First-principles data

HSE06 run on vacancy on the Ga site near the interface of HfO2 and GaAs (110), 5.0 Å into the GaAs from interface 2, the lower (110) face of GaAs against HfO2, at a site bonded to 4 As, Fermi level at the VBM of GaAs, against α-Ga (remark: one site in one model; a hybrid's energy for a metal is a doubtful reference; not checked against measurements) finished: E_form(q = -2) = 4.56 eV, E_form(q = -3) = 5.27 eV